G0W0+BSE predicts that triclinic AuCdF5 (space group P-1, No. 2) ((001) biaxial strain, ε = -2.25%) has a binding energy E_bind of the lowest momentum-direct exciton of 4.383 eV, an excitation energy of the lowest-lying bright excitonic state of 5.570 eV and a refractive index at λ = 589 nm from the Bethe–Salpeter equation of 1.537. HSE06+BSE predicts that orthorhombic thallous fluoride (TlF) (space group Cmcm, No. 63) has a binding energy E_bind of the lowest momentum-direct exciton of 0.440 eV.